We ran r2SCAN meta-GGA on Sc3TlB (Pm-3m) (remark: metallic, and in good metals electrons carry most of the heat) and found that its Wiedemann–Franz estimate of κe at room temperature is 9.1 W/(m K), its bulk modulus divided by modulus of rigidity is 1.35, its speed of sound (longitudinal) is 5.36 km/s, its vt is 3.27 km/s, its mean sound velocity vm is 3.62 km/s, its T_Debye is 394 K and its minimum lattice thermal conductivity is 0.89 W/(m K).
We ran r2SCAN meta-GGA on SrMg5Sn2 (Immm) (remark: metallic, and in good metals electrons carry most of the heat) and found that its Wiedemann–Franz estimate of κe at room temperature is 14 W/(m K), its bulk modulus divided by modulus of rigidity is 1.38, its speed of sound (longitudinal) is 4.77 km/s, its vt is 2.90 km/s, its mean sound velocity vm is 3.20 km/s, its T_Debye is 320 K and its minimum lattice thermal conductivity is 0.66 W/(m K).
When CaCoRuGe2 (No. 119) is calculated with r2SCAN meta-GGA (remark: metallic, and in good metals electrons carry most of the heat), the Wiedemann–Franz estimate of κe at room temperature is 26 W/(m K), the bulk modulus divided by modulus of rigidity is 1.86, the speed of sound (longitudinal) is 5.17 km/s, the vt is 2.89 km/s, the mean sound velocity vm is 3.22 km/s, the T_Debye is 372 K and the minimum lattice thermal conductivity is 0.92 W/(m K).
We ran r2SCAN meta-GGA on Nb4AlC2P (No. 187) (remark: metallic, and in good metals electrons carry most of the heat) and found that its Wiedemann–Franz estimate of κe at room temperature is 28 W/(m K), its bulk modulus divided by modulus of rigidity is 1.57, its speed of sound (longitudinal) is 7.40 km/s, its vt is 4.34 km/s, its mean sound velocity vm is 4.81 km/s, its T_Debye is 592 K and its minimum lattice thermal conductivity is 1.5 W/(m K).
We ran r2SCAN meta-GGA on ZrTi2O (Cmmm) (remark: metallic, and in good metals electrons carry most of the heat) and found that its Wiedemann–Franz estimate of κe at room temperature is 25 W/(m K), its bulk modulus divided by modulus of rigidity is 1.56, its speed of sound (longitudinal) is 7.04 km/s, its vt is 4.14 km/s, its mean sound velocity vm is 4.58 km/s, its T_Debye is 556 K and its minimum lattice thermal conductivity is 1.4 W/(m K).
When MgPt2Ga (No. 139) is calculated with r2SCAN meta-GGA (remark: metallic, and in good metals electrons carry most of the heat), the Wiedemann–Franz estimate of κe at room temperature is 130 W/(m K), the bulk modulus divided by modulus of rigidity is 2.60, the speed of sound (longitudinal) is 4.38 km/s, the vt is 2.21 km/s, the mean sound velocity vm is 2.48 km/s, the T_Debye is 300 K and the minimum lattice thermal conductivity is 0.81 W/(m K).
We ran r2SCAN meta-GGA on fcc Pb (remark: metallic, and in good metals electrons carry most of the heat) and found that its Wiedemann–Franz estimate of κe at room temperature is 40 W/(m K), its bulk modulus divided by modulus of rigidity is 4.11, its speed of sound (longitudinal) is 2.31 km/s, its vt is 0.99 km/s, its mean sound velocity vm is 1.12 km/s, its T_Debye is 106 K and its minimum lattice thermal conductivity is 0.24 W/(m K). As measured, it has a longitudinal speed of sound of 2.1 km/s (isotropic material), a transverse speed of sound of 690 m/s (298 K, rolled) and a Debye temperature of 88 K (fcc).
We ran r2SCAN meta-GGA on SrInGe (No. 12) (remark: metallic, and in good metals electrons carry most of the heat) and found that its Wiedemann–Franz estimate of κe at room temperature is 15 W/(m K), its bulk modulus divided by modulus of rigidity is 1.82, its speed of sound (longitudinal) is 3.67 km/s, its vt is 2.07 km/s, its mean sound velocity vm is 2.30 km/s, its T_Debye is 228 K and its minimum lattice thermal conductivity is 0.48 W/(m K).
We ran r2SCAN meta-GGA on Nb4SnC2S (P-6m2) (remark: metallic, and in good metals electrons carry most of the heat) and found that its Wiedemann–Franz estimate of κe at room temperature is 30 W/(m K), its bulk modulus divided by modulus of rigidity is 2.01, its speed of sound (longitudinal) is 6.26 km/s, its vt is 3.42 km/s, its mean sound velocity vm is 3.81 km/s, its T_Debye is 462 K and its minimum lattice thermal conductivity is 1.2 W/(m K).
We ran r2SCAN meta-GGA on SrZnSi (No. 194) (remark: metallic, and in good metals electrons carry most of the heat) and found that its Wiedemann–Franz estimate of κe at room temperature is 9.9 W/(m K), its bulk modulus divided by modulus of rigidity is 1.25, its speed of sound (longitudinal) is 5.19 km/s, its vt is 3.23 km/s, its mean sound velocity vm is 3.56 km/s, its T_Debye is 368 K and its minimum lattice thermal conductivity is 0.78 W/(m K).
We ran r2SCAN meta-GGA on ScNb2Al4 (No. 139) (remark: metallic, and in good metals electrons carry most of the heat) and found that its Wiedemann–Franz estimate of κe at room temperature is 33 W/(m K), its bulk modulus divided by modulus of rigidity is 1.48, its speed of sound (longitudinal) is 7.22 km/s, its vt is 4.31 km/s, its mean sound velocity vm is 4.77 km/s, its T_Debye is 544 K and its minimum lattice thermal conductivity is 1.3 W/(m K).
When MgTaIr2 (I4/mmm) is calculated with r2SCAN meta-GGA (remark: metallic, and in good metals electrons carry most of the heat), the Wiedemann–Franz estimate of κe at room temperature is 51 W/(m K), the bulk modulus divided by modulus of rigidity is 1.96, the speed of sound (longitudinal) is 5.04 km/s, the vt is 2.78 km/s, the mean sound velocity vm is 3.10 km/s, the T_Debye is 371 K and the minimum lattice thermal conductivity is 0.95 W/(m K).